Calculated properties

orthorhombic GaIn3As3Sb (Pmm2), neutral point defect Va_In (next to 3 As and 1 Sb), 32-atom supercell by r2SCAN → average outward displacement of the defect's nearest neighbors -0.646 Å, maximum host-atom displacement 2.346 Å
tetragonal Al3Ir4Hf (P4/mmm), neutral point defect Va_Ir, 32-atom supercell by r2SCAN → average outward displacement of the defect's nearest neighbors -0.036 Å, maximum host-atom displacement 0.105 Å
rhombohedral BiScBa2O6 (R-3), neutral point defect Va_Ba, 30-atom supercell by PBEsol → average outward displacement of the defect's nearest neighbors 0.056 Å, maximum host-atom displacement 0.192 Å
rhombohedral Sn2InAu2Sb (R3m), neutral point defect Au_Sn (next to 4 Au, 3 Sb and 3 Sn), 24-atom supercell by r2SCAN → average outward displacement of the defect's nearest neighbors -0.050 Å, maximum host-atom displacement 0.177 Å
trigonal Ga3PdCa3Ge2 (P31m), neutral point defect Ge_Pd, 54-atom supercell by r2SCAN → average outward displacement of the defect's nearest neighbors 0.122 Å, maximum host-atom displacement 0.167 Å
rhombohedral Al3Ag4 (R3), neutral point defect Ag_Al, 28-atom supercell by r2SCAN → average outward displacement of the defect's nearest neighbors 0.019 Å, maximum host-atom displacement 0.091 Å
monoclinic HfSnK2Se4 (P2/m), neutral point defect Va_K (site 2 of 2), 32-atom supercell by r2SCAN → average outward displacement of the defect's nearest neighbors 0.021 Å, maximum host-atom displacement 0.150 Å
monoclinic Al7InP4As4 (Pm), neutral point defect As_P (site 4 of 4), 32-atom supercell by r2SCAN → average outward displacement of the defect's nearest neighbors 0.051 Å, maximum host-atom displacement 0.061 Å
Ti4C2AsP (P-6m2), neutral Ti vacancy (site 2 of 2), 32-atom cell by r2SCAN → average outward displacement of the defect's nearest neighbors 0.119 Å, maximum host-atom displacement 0.119 Å
hexagonal GaAuZr4N2 (P-6m2), neutral point defect Va_Ga, 32-atom supercell by r2SCAN → average outward displacement of the defect's nearest neighbors -0.016 Å, maximum host-atom displacement 0.066 Å
orthorhombic SnSrS2 (Pmn21), neutral point defect Va_Sn, 32-atom supercell by HSE06 → average outward displacement of the defect's nearest neighbors 0.113 Å, maximum host-atom displacement 0.782 Å
monoclinic Ga3InAs2Sb2 (C2), neutral point defect In_As, 32-atom supercell by r2SCAN → average outward displacement of the defect's nearest neighbors 0.122 Å, maximum host-atom displacement 0.194 Å